Simulation summary

- amorphous InGaZnO4 of low density (4.75 g/cm³), O atom (bonded to 1 In, 1 Ga and 1 Zn; 3.99 Å from the defect) at interstitial H (charge -1; as a hydroxyl; nearest metals Ga at 2.4 Å, Ga at 2.5 Å, Zn at 2.5 Å, Zn at 3.2 Å and In at 3.4 Å): LAK on r2SCAN geometries (remark: such values missed their lab check; a learned potential made the glass; metals trap two of the electrons, and in HSE06 such forms are almost never as stable as charge +1; includes a lasting rearrangement of the glass; the sign means little, as η is near 1) ¹⁷O quadrupolar coupling constant C_Q -4.20 MHz